First-principles data

Within DFT-r2SCAN, trigonal Ag₅HgSbO₆ [P-31c] is found to have a Sb 5p electron count per atom (filled states) of 1.1, a DOS-weighted average of E − EF over occupied Sb 5p states of -5.40 eV, an O 2p electron count per atom (filled states) of 5.1 and a DOS-weighted average of E − EF over occupied O 2p states of -3.49 eV.